Computed values

Compound, Symmetry, System, Functional, Remark, Result
ClNa, No. 225, under [111] uniaxial tensile stress, DFT-r2SCAN, -, lateral strain ε_lat normal to the plane containing the load axis and [1-10] at 15% longitudinal tensile strain -2.9 %; lateral strain ε_lat normal to the plane containing the load axis and [1-10] at 17.5% longitudinal tensile strain -3.1 %; lateral strain ε_lat normal to the plane containing the load axis and [1-10] at 20% longitudinal tensile strain -3.3 %
Al2Pt, No. 225, "fluorite structure, [111] tension at a constant hydrostatic pressure of 4 GPa, other stress components relaxed, stress and strain relative to the hydrostatic state", DFT-r2SCAN, past the first instability in r2SCAN, lateral strain ε_lat normal to the plane containing the load axis and [1-10] at 15% longitudinal tensile strain -5.4 %; lateral strain ε_lat normal to the plane containing the load axis and [1-10] at 17.5% longitudinal tensile strain -6.2 %; lateral strain ε_lat normal to the plane containing the load axis and [1-10] at 20% longitudinal tensile strain -7.0 %; lateral strain ε_lat normal to the plane containing the load axis and [1-10] at 22.5% longitudinal tensile strain -7.6 %; lateral strain ε_lat normal to the plane containing the load axis and [1-10] at 25% longitudinal tensile strain -8.1 %; lateral strain ε_lat normal to the plane containing the load axis and [1-10] at 27.5% longitudinal tensile strain -8.6 %